Compound	Space group	Case	lab value	Method	Remark	Result
antifluorite Na2Se	-	biaxially strained by +1% in the (111) plane, cell otherwise fixed	-	PBE+D3(BJ)	-	computed smallest direct gap 2.119 eV
GaBAs2	#115	biaxially strained by +2.4% in the (001) plane, cell otherwise fixed	-	r²SCAN	-	computed smallest direct gap 0.841 eV
TiAl	#187	(3+3) SL	-	GGA-PBEsol	-	volume 16.4 Å³/atom
Nb2SiAs	#194	-	-	GGA-PBE	-	formation energy -0.47 eV/atom
Heusler LuNi2Sn	-	-	-	AM05	-	computed band gap 0.00 eV
CaMg3O4	#221	-	-	r²SCAN	-	computed band gap 4.39 eV
TiSiC2	#156	under uniaxial strain of -2% in the [0001] direction	-	GGA-PBEsol	-	hole mass (harmonic mean over directions) 0.323 m_e; energy relative to the unstrained cell 1.564 meV/atom; uniaxial stress, positive in tension -2.003 GPa
zinc blende GaP	-	at 2 GPa	GaP (F-43m): electron mass 0.25 m_e (n-type, cyclotron mass, B along [100], pulsed-field cyclotron resonance)	GGA-PBE	doubtful	electron effective mass 0.20 m_e
antifluorite Rb2S	-	-	-	GGA-PBEsol	without LO-TO splitting	highest zone-center phonon 147 cm-1
Hf2ZrTiN4	#119	-	-	GGA-PBEsol	-	volume 11.1 Å³/atom
Au	#225	biaxial ε_∥ = +3%, (110) plane	unstrained Au (native gold, Fm-3m): density 19.3 g/cm³	GGA-PBEsol	-	density 18.71 g/cm³; mean distance to the nearest neighbour 2.798 Å; shortest distance from Au to its first shell of neighbours 2.798 Å; longest distance from Au to its first shell of neighbours 2.973 Å; strain normal to the (110) plane -3.068 %
GaSc3N4	#166	-	-	PET-MAD-S 1.6 (machine-learned potential)	-	volume 10.8 Å³/atom